DFT results

Q: What does TASK on r2SCAN geometries give for Zn$_2$SnO$_4$ (P$_{4122}$) with Ti replacing 6.25% of the Zn atoms, i.e. 1.5×10²¹ Ti atoms per cm³ (periodic neutral impurity centers of point group 2, first coordination shell of 6 O, pristine r2SCAN lattice vectors, non-SOC calculation) (remark: not checked against measurements; one dopant per cell can't show mixed charge states)?
A: The number of conduction electrons per impurity atom is 1.

Q: What does LAK on r2SCAN geometries give for In2O3 (Ia-3) with Br on 4.17% of the O sites (1.9×10²¹ cm⁻³) (periodic array of neutral dopants, at the undoped r2SCAN lattice, no spin-orbit coupling) (remark: not checked against measurements)?
A: The number of conduction electrons per impurity atom is 1.

Q: What does DFT-r2SCAN give for MgZnO$_2$:Ga (space group Pmc2₁) with Ga substituting 12.5% of Mg, [Ga_Mg] = 2.6×10²¹ cm⁻³ (non-SOC calculation, ordered alloy host at its undoped r2SCAN lattice constants, periodic neutral impurity array) (remark: not checked against measurements)?
A: The number of conduction electrons per impurity atom is 1.

Q: What does HSE06 on r2SCAN geometries give for Zn2SnO4 (P4122) with Sb on 12.5% of the Sn sites (1.5×10²¹ cm⁻³) (periodic array of neutral dopants, at the undoped r2SCAN lattice, no spin-orbit coupling) (remark: not checked against measurements)?
A: The number of conduction electrons per impurity atom is 1 and the calculated E$_g$ (undoped host) is 3.226 eV.